{"formula": "monoclinic ordered Ge₀.₂Si₀.₈C", "sg": "Cm", "case": "ε_[010] = +3%, uniaxial", "xc": "PBE", "V/N [Å³/atom]": 11.0}
{"formula": "rhombohedral ordered CeCd₀.₅Hg₀.₅O₃", "sg": "R32", "case": "+2.4% equibiaxial strain in (112̄0)", "xc": "CHGNet 0.3.0+D3(BJ) (machine-learned potential)", "V/N [Å³/atom]": 15.7}